Calculated properties

P-4m2 GaAlAs₂ doped with 1.4×10²¹ cm⁻³ C (12.5% of the Ga sites), ordered alloy, periodic array of neutral dopants, at the undoped r2SCAN lattice, no spin-orbit coupling by TASK on r²SCAN geometries (remark: not checked against measurements; its carriers are neither clearly free nor bound) => calculated minority-spin in-gap impurity band centroid above the valence band edge 1.56 eV, calculated bottom of the in-gap minority-spin impurity band, measured from the valence band maximum 0.95 eV, calculated E_top − E_VBM of the minority-spin in-gap impurity band 1.73 eV, filling fraction of the minority-spin dopant-induced band in the bandgap 14 %, fraction of the minority-spin in-gap impurity band localized on C 22 %, percentage of the dopant-induced minority-spin band in the gap residing on the atoms next to carbon 38 %
4H-SiC (P63mc) with Mn on 1.56% of the Si sites (7.6×10²⁰ cm⁻³), periodic array of neutral dopants, site beside 4 C (quasi-cubic), at the undoped r2SCAN lattice, site symmetry 3m, no spin-orbit coupling by LAK on r²SCAN geometries (remark: not checked against measurements; another form is close in energy, and other methods may prefer it) => calculated minority-spin in-gap impurity band centroid above the valence band edge 2.99 eV, calculated bottom of the in-gap minority-spin impurity band, measured from the valence band maximum 2.89 eV, calculated E_top − E_VBM of the minority-spin in-gap impurity band 3.04 eV, filling fraction of the minority-spin dopant-induced band in the bandgap 0.0 %, fraction of the minority-spin in-gap impurity band localized on Mn 73 %, percentage of the dopant-induced minority-spin band in the gap residing on the atoms next to manganese 4 %
hexagonal AlN (P63mc) in which Te substitutes for 1.39% of the N (dopant concentration 6.7×10²⁰ cm⁻³), periodic array of neutral dopants, at the undoped r2SCAN lattice, site symmetry m, no spin-orbit coupling by TASK on r²SCAN geometries (remark: not checked against measurements) => calculated minority-spin in-gap impurity band centroid above the valence band edge 0.70 eV, calculated bottom of the in-gap minority-spin impurity band, measured from the valence band maximum 0.49 eV, calculated E_top − E_VBM of the minority-spin in-gap impurity band 0.93 eV, filling fraction of the minority-spin dopant-induced band in the bandgap 100 %, fraction of the minority-spin in-gap impurity band localized on Te 40 %, percentage of the dopant-induced minority-spin band in the gap residing on the atoms next to tellurium 6 %
F-43m phase of SiGe with Mg-for-Ge substitution at 6.25% of the Ge positions (doping level 1.5×10²¹ cm⁻³), ordered alloy, periodic array of neutral dopants, at the undoped r2SCAN lattice, no spin-orbit coupling by HSE06 on r²SCAN geometries (remark: not checked against measurements; its carriers are neither clearly free nor bound; the valence band edge is ill-defined) => calculated minority-spin in-gap impurity band centroid above the valence band edge 0.24 eV, calculated bottom of the in-gap minority-spin impurity band, measured from the valence band maximum -0.02 eV, calculated E_top − E_VBM of the minority-spin in-gap impurity band 0.74 eV, filling fraction of the minority-spin dopant-induced band in the bandgap 13 %, fraction of the minority-spin in-gap impurity band localized on Mg 6 %, percentage of the dopant-induced minority-spin band in the gap residing on the atoms next to magnesium 37 %
SiGe (space group F-43m) doped with 7.3×10²⁰ cm⁻³ Mg occupying 3.12% of the Si sublattice, ordered alloy, periodic array of neutral dopants, at the undoped r2SCAN lattice, no spin-orbit coupling by HSE06 on r²SCAN geometries (remark: not checked against measurements; its carriers are neither clearly free nor bound; the valence band edge is ill-defined) => calculated minority-spin in-gap impurity band centroid above the valence band edge 0.34 eV, calculated bottom of the in-gap minority-spin impurity band, measured from the valence band maximum 0.19 eV, calculated E_top − E_VBM of the minority-spin in-gap impurity band 0.52 eV, filling fraction of the minority-spin dopant-induced band in the bandgap 0.0 %, fraction of the minority-spin in-gap impurity band localized on Mg 4 %, percentage of the dopant-induced minority-spin band in the gap residing on the atoms next to magnesium 37 %
orthorhombic Pmc2₁ MgZnO₂ with Mo at 2.6×10²¹ cm⁻³ on 12.5% of Zn sites, ordered alloy, periodic array of neutral dopants, at the undoped r2SCAN lattice, site symmetry m, no spin-orbit coupling by HSE06 on r²SCAN geometries (remark: not checked against measurements; the host is distorted throughout the cell; another form is close in energy, and other methods may prefer it; the valence band edge is ill-defined) => calculated minority-spin in-gap impurity band centroid above the valence band edge 2.28 eV, calculated bottom of the in-gap minority-spin impurity band, measured from the valence band maximum 1.77 eV, calculated E_top − E_VBM of the minority-spin in-gap impurity band 2.43 eV, filling fraction of the minority-spin dopant-induced band in the bandgap 100 %, fraction of the minority-spin in-gap impurity band localized on Mo 3 %, percentage of the dopant-induced minority-spin band in the gap residing on the atoms next to molybdenum 2 %
F-43m phase of AlSb with Ge-for-Al substitution at 6.25% of the Al positions (doping level 1.1×10²¹ cm⁻³), periodic array of neutral dopants, at the undoped r2SCAN+rVV10 lattice, no spin-orbit coupling by TASK on r²SCAN geometries (remark: not checked against measurements) => calculated minority-spin in-gap impurity band centroid above the valence band edge 1.65 eV, calculated bottom of the in-gap minority-spin impurity band, measured from the valence band maximum 1.25 eV, calculated E_top − E_VBM of the minority-spin in-gap impurity band 1.77 eV, filling fraction of the minority-spin dopant-induced band in the bandgap 7 %, fraction of the minority-spin in-gap impurity band localized on Ge 22 %, percentage of the dopant-induced minority-spin band in the gap residing on the atoms next to germanium 52 %